When a Ge substitutional on As (Ge_As) in trigonal BaMgAsH in P3m1 (1/9 substitution) is calculated with HSE06 hybrid DFT, the calculated gap between filled and empty levels is 1.025 eV, the net spin moment of the cell is 1 μB and the largest spin moment on one atom is 0.341 μB.

We ran GGA-PBEsol on a neutral As interstitial in In4Ga4As3Sb5 in Pmm2 (32-atom cell) and found that its calculated gap between filled and empty levels is 0.000 eV.

When In substituting for Mg in MgScZrIr in F-43m (1 in 8) is calculated with HSE06 hybrid DFT, the calculated gap between filled and empty levels is 0.000 eV.

We ran GGA-PBEsol on SC16 GaAs and found that its calculated gap between filled and empty levels is 0.000 eV.

We ran HSE06 hybrid DFT on a Rh substitutional on Zn (Rh_Zn) in stannite Cu2ZnSnS4 (1/4 substitution) (remark: doubtful: the result may owe much to the strain of another method's geometry) and found that its calculated gap between filled and empty levels is 0.000 eV, its net spin moment of the cell is 1 μB and its largest spin moment on one atom is 0.613 μB.

We ran r2SCAN meta-GGA on a neutral vacant B site (Va_B) (next to 1 As and 3 Sb) in rhombohedral B5PAs3Sb in R3m (40 atoms per supercell) and found that its calculated gap between filled and empty levels is 0.000 eV.

When a neutral vacant Sb site (Va_Sb) in monoclinic CuSnSbSe3 in P21/m (24 atoms per supercell) is calculated with rev-vdW-DF2, the calculated gap between filled and empty levels is 0.000 eV.

We ran DD-RSH-CAM on a Sn substitutional on Bi (Sn_Bi) (14-fold site) in tetragonal Sr8Bi4OF2 in I4/mmm (1/8 substitution) and found that its calculated gap between filled and empty levels is 0.000 eV.

When a neutral Sn-on-Zn antisite (Sn_Zn) in rhombohedral Ca4ZnSn2 in R-3m (28 atoms per supercell) is calculated with GGA-PBEsol, the calculated gap between filled and empty levels is 0.000 eV.

We ran GAM on Ti substituting for Cr in RbCdCrCl6 in P312 (1 in 6) and found that its calculated gap between filled and empty levels is 0.022 eV.

We ran BLYP on Ti substituting for Hf (14-fold site) in Hf2Pt in Fd-3m (1 in 16) and found that its calculated gap between filled and empty levels is 0.000 eV.

When monoclinic YMg7C8N16 in C2/m (intermediate defect pair) is calculated with HISS, the calculated gap between filled and empty levels is 2.574 eV.

We ran GFN1-xTB (tight binding) on PtSe in P42/m and found that its calculated gap between filled and empty levels is 0.000 eV.

We ran DFT-LDA on an In substitutional on Sn (In_Sn) in chalcopyrite ZnSnSb2 (1/8 substitution) and found that its calculated gap between filled and empty levels is 0.000 eV.

When a Cd substitutional on In (Cd_In) (site 2 of 2) in monoclinic YSc2In3Te6 in C2/m (1/9 substitution) is calculated with SOGGA11, the calculated gap between filled and empty levels is 0.000 eV.

We ran DFT-LDA on an I substitutional on Se (I_Se) (site 1 of 2) in triclinic ordered PbS0.625Se0.375 in P-1 (1/6 substitution) and found that its calculated gap between filled and empty levels is 0.000 eV.

We ran RS-DDH on a Te substitutional on Cl (Te_Cl) (site 2 of 3) in monoclinic TlZnCl3 in Cc (1/18 substitution) and found that its calculated gap between filled and empty levels is 2.973 eV, its net spin moment of the cell is 1 μB and its largest spin moment on one atom is 0.469 μB.

We ran GGA-PBEsol on a neutral vacant Sn site (Va_Sn) in a sheet of MnSnS4 (36 atoms per supercell) (remark: doubtful: the moment doesn't fit the electron count, so bands are partly filled on this k-mesh) and found that its calculated gap between filled and empty levels is 0.000 eV.

When Co substituting for Nb in fergusonite YNbO4 in C2/c (1 in 4) is calculated with HSE06 hybrid DFT, the calculated gap between filled and empty levels is 1.686 eV, the net spin moment of the cell is 4 μB and the largest spin moment on one atom is 2.669 μB.

When a neutral Ga-on-P antisite (Ga_P) in tetragonal ordered GaP0.2Sb0.8 in I-4 (40 atoms per supercell) is calculated with optB88-vdW, the calculated gap between filled and empty levels is 0.000 eV.

When a Si substitutional on Sb (Si_Sb) (site 3 of 4) in monoclinic In3Al2AsSb4 in C2 (1/12 substitution) is calculated with DFT-LDA, the calculated gap between filled and empty levels is 0.000 eV.

We ran r2SCAN-L on a Sn substitutional on Sb (Sn_Sb) (site 3 of 3) in triclinic ordered AlAs0.625Sb0.375 in P1 (1/6 substitution) and found that its calculated gap between filled and empty levels is 0.000 eV.

When a Sb substitutional on Ge (Sb_Ge) in orthorhombic Cs2GeP2 in Ibam (1/6 substitution) is calculated with DD-r2SCANH, the calculated gap between filled and empty levels is 1.131 eV, the net spin moment of the cell is 1 μB and the largest spin moment on one atom is 0.125 μB.

We ran HSE06 hybrid DFT on cubic WGa4 in Im-3m and found that its calculated gap between filled and empty levels is 0.066 eV.

We ran r2SCAN meta-GGA on In substituting for Sn (4-fold site) in Ru3Sn7 in Im-3m (3.57% In) and found that its calculated gap between filled and empty levels is 0.000 eV.

We ran HSE06 hybrid DFT on a P substitutional on Mo (P_Mo) in ε-MoO3 (with 25% phosphorus) and found that its calculated gap between filled and empty levels is 2.364 eV, its net spin moment of the cell is 1 μB and its largest spin moment on one atom is 0.615 μB.

We ran vdW-DF-cx on trigonal Hg5ZnS3Se3 in P3m1 and found that its calculated gap between filled and empty levels is 0.000 eV.

We ran HSE06 hybrid DFT on KAgRuF6 in P312 and found that its calculated gap between filled and empty levels is 2.364 eV and its largest spin moment on one atom is 1.401 μB.

We ran GGA-PBEsol on a Mg substitutional on Sn (Mg_Sn) (site 6 of 6) in orthorhombic Si7GeSn6 in Imm2 (1/12 substitution) and found that its calculated gap between filled and empty levels is 0.000 eV.

We ran optB88-vdW on tetragonal Ga4PAs2Sb in P-42m and found that its calculated gap between filled and empty levels is 0.036 eV.

We ran HSEsol on V substituting for Cu in 2H-ScCuO2 in P63/mmc (12.5% V) and found that its calculated gap between filled and empty levels is 0.894 eV, its net spin moment of the cell is 2 μB and its largest spin moment on one atom is 1.544 μB.

When a Cr substitutional on Ru (Cr_Ru) in tetragonal BaLaNiRuO6 in I-4 (1/4 substitution) is calculated with r2SCAN0, the calculated gap between filled and empty levels is 2.813 eV, the net spin moment of the cell is 18 μB and the largest spin moment on one atom is 1.908 μB.